Calculated properties

Within one-shot HSE06 on r2SCAN+rVV10 orbitals and geometries, an unsupported (110) nanosheet comprising 6 cationic layers of t-HfO2 (P42/nmc) (Miller indices referred to a 3.6 × 3.6 × 5.2 Å cell, under -3% biaxial strain, clean surfaces) (remark: not checked against measurements; it may have no barrier to the lower form; only metastable; the k-mesh can miss a band edge) is found to have a χ (bulk CBM, two-surface average) of 3.04 eV.